DFT results

Compound	Symmetry	System	Method	Shortest Ta–Ta distance [Å]	Minimum interatomic distance r_min for Ta-Hf pairs [Å]	Minimum interatomic distance r_min for Ta-N pairs [Å]	Shortest Hf–Hf distance [Å]	Minimum interatomic distance r_min for Hf-N pairs [Å]	Shortest N–N distance [Å]
HfN	Fm-3m	randomly placed Ta atoms on Hf sites, 12.0 per 100 lattice sites, or 24% of the Hf sites	PBEsol	2.90	3.03	2.17	3.10	2.17	2.97